First-principles data

Q: What does WC give for Y₃LuTe₂SeS [Pm]?
A: The density of states within about 0.2 eV of the Fermi level is 0.350 states/eV per atom.